{"compound": "IrAuSn₄", "space_group": "P4/mmm", "system": "(101) face, film thickness 7.5 Å", "method": "r2SCAN+SOC", "work function [eV]": 4.4}
{"compound": "VCoSi", "space_group": "P6₃mc", "system": "(112̄0) face, film thickness 5.8 Å", "method": "optB88-vdW", "work function [eV]": 4.8}
{"compound": "BaZn₂Al", "space_group": "R3̄m", "system": "(112̄0) face, film thickness 8.8 Å", "method": "HSE", "work function [eV]": 3.2}
{"compound": "LaRu₂SiAs", "space_group": "I4mm", "system": "(100) face, film thickness 12.6 Å", "method": "GGA-PBEsol", "work function [eV]": 4.1}